First-principles data

- Si(111) with one H bonded to every outermost Si atom, etch step (*Si)GeH2F + HF(g) → *SiH + GeH2F2(g) (HF breaking the last Ge-Si back bond), surface area of 1.15 nm² per cell: transition-state theory on ωB97M-V//r²SCAN+rVV10 (remark: r2SCAN+rVV10 missed its lab check on barriers) log10 of the reaction rate per free site (s⁻¹) from the gas at 1 Torr and 25 °C -23.4, log10 of the reaction rate per free site (s⁻¹) from the gas at 1 Torr and 250 °C -12.2, log10 of the reaction rate per free site (s⁻¹) from the gas at 1 Torr and 600 °C -6.2, log10 k_ads→TS (s⁻¹) at 25 °C, adsorbed state as reactant -19.8, log10 k_ads→TS (s⁻¹) at 250 °C, adsorbed state as reactant -6.1, log10 k_ads→TS (s⁻¹) at 600 °C, adsorbed state as reactant 1.1
- (0001)-oriented α-quartz (SiO2) with 9.7 × 10¹⁴ geminal surface hydroxyls per cm², etch step (*O)SiF3 + H2(g) → *OH + SiHF3(g) (H2 breaking the last Si-O back bond; once the site has reacted with 1 HF), simulation cell of 1.44 nm²: transition-state theory on r²SCAN+rVV10 (remark: this method missed its lab check on barriers) log10 of the reaction rate per free site in s⁻¹ from the gas phase at 1 Torr and 25 °C -33.4, log10 of the reaction rate per free site in s⁻¹ from the gas phase at 1 Torr and 250 °C -17.8, log10 of the reaction rate per free site in s⁻¹ from the gas phase at 1 Torr and 600 °C -9.6